Computed values

r2SCAN meta-GGA gives Mg5Ga in Amm2 a formation enthalpy of -0.03 eV/atom.

r2SCAN meta-GGA gives Ti6NbRh5 in Immm an elastic stiffness constant C11 of 279 GPa, an elastic stiffness constant C12 of 156 GPa, an elastic stiffness constant C13 of 161 GPa, an elastic stiffness constant C22 of 264 GPa, an elastic stiffness constant C23 of 152 GPa and an elastic stiffness constant C33 of 285 GPa.

r2SCAN+rVV10 predicts that LaMg3As3 in P63/mmc has a La 5d PDOS per atom integrated over occupied states of 2.0, a La 4f PDOS per atom integrated over occupied states of 0.2, an occupied La 4f band center relative to the valence band maximum of -1.15 eV, an As 4s PDOS per atom integrated over occupied states of 1.7, an occupied As 4s band center relative to the valence band maximum of -9.84 eV and an As 4p PDOS per atom integrated over occupied states of 4.7.

r2SCAN meta-GGA gives ZrPtIn2 in Cmcm an unscreened Drude ħω_p of 3.10 eV, a smallest principal value of unscreened ħω_p of 3.01 eV, a position of the lowest plasmon resonance of 13.26 eV, an absorptance averaged over the solar spectrum in the opaque limit of 43 %, a luminous transmittance of a 10 nm thick film of 20 % and a width of the hyperbolic frequency range of 0.00 eV.

r2SCAN meta-GGA predicts that Tb4Fe3B6 in C2/m has a largest local spin moment inside an atomic sphere, neglecting 4f moments of 3.01 Bohr magnetons.

r2SCAN meta-GGA gives PtGeSb in P21/c a rigidity modulus of 72.4 GPa, a Young's modulus (Y) of 181 GPa, a lateral contraction ratio ν of 0.25, a ρ_calc of 10.5 g/cm^3, a bulk modulus of elasticity of 121 GPa and a universal anisotropic index of 0.74.

r2SCAN+rVV10 predicts that Na2CeI6 in R-3 has a formation enthalpy of -1.37 eV/atom.

r2SCAN+rVV10 predicts that Ti2NbS6 in C2/m has an elastic stiffness constant C46 of 26.6 GPa.

r2SCAN+U gives Rb3CeU2O9 in P3m1 a total spin magnetization with SOC of 0.94 μB per formula unit.

r2SCAN meta-GGA gives Hf4FeRu3 in Pmmm a Hf 5d PDOS per atom integrated over occupied states of 2.9, an occupied Hf 5d band centre relative to EF of -2.89 eV, a Fe 3d PDOS per atom integrated over occupied states of 6.9, an occupied Fe 3d band centre relative to EF of -1.70 eV, a Ru 4d PDOS per atom integrated over occupied states of 7.4 and an occupied Ru 4d band centre relative to EF of -2.88 eV.

r2SCAN meta-GGA predicts that Nb4AuC2As in P-6m2 has a partial DOS of Nb 4d states at EF per eV and Nb atom of 0.49, a partial DOS of Au 5d states at EF per eV and Au atom of 0.15, a partial DOS of C 2p states at EF per eV and C atom of 0.057, a partial DOS of As 4s states at EF per eV and As atom of 0.013 and a partial DOS of As 4p states at EF per eV and As atom of 0.15.

r2SCAN+U predicts that Ga2CrMoO6 in C2/c has a largest sphere-integrated spin magnetic moment of 2.40 Bohr magnetons.